DFT results

We ran r²SCAN + T-matrix and Boltzmann transport on Bi on C's site in 3C-SiC (F-43m) (charge +1, no free-carrier scattering) (remark: this method missed its lab check on dopants that give free carriers; the defect's scattering is probably a little low) and found that its lattice thermal conductivity at 300 K for a defect concentration of 1 × 10¹⁷ cm⁻³ is 500 W/mK, its lattice thermal conductivity at 300 K for a defect concentration of 1 × 10¹⁸ cm⁻³ is 473 W/mK, its lattice thermal conductivity κl (300 K, 1e19 defects/cm³) is 358 W/mK and its 300 K lattice thermal conductivity at a defect density of 1E20 cm-3 is 150 W/mK.